DFT results

[ωB97X-D3(BJ)] Ir(Me-amd)(CO)2 + CH4 → IrH(Me-amd)(CH3)(CO)2 (oxidative addition, gas phase), Me-amd: N,N'-dimethylacetamidinate: q(Ir) (Hirshfeld, reactant 1) = 0.06 e, second reactant's reacting C–H bond length = 1.10 angstrom, C-H Mayer BO (reacting bond, reactant 2) = 1.00, Hirshfeld charge on C in the second reactant = -0.17 e
[ωB97X-D3(BJ)] gas-phase formation of IrH(acac)(SH)(CO) from Ir(acac)(CO) and H2S via oxidative addition, acac: acetylacetonate: q(Ir) (Hirshfeld, reactant 1) = 0.11 e, second reactant's reacting S–H bond length = 1.34 angstrom, S-H Mayer BO (reacting bond, reactant 2) = 0.99, Hirshfeld charge on S in the second reactant = -0.13 e